DFT results

Within r2SCAN, hydrogen trapped by the silicon vacancy in NbSi₂ (P6₂22, #180) (H coordinated by 1 Si and 1 Nb) (remark: not checked against measurements) is found to have a binding energy of interstitial H to the vacancy (positive if they attract, without zero-point energy) of 0.87 eV and a binding energy of interstitial H to the vacancy (positive if they attract, with zero-point energy) of 0.88 eV.